Computed values

| Formula | Method | Enthalpy of formation [eV per atom] | experiment |
|---|---|---|---|
| rock-salt strontium oxide | revTPSS | -2.8 | formation enthalpy = -592 kJ/mol, or -3.07 eV/atom (298 K) |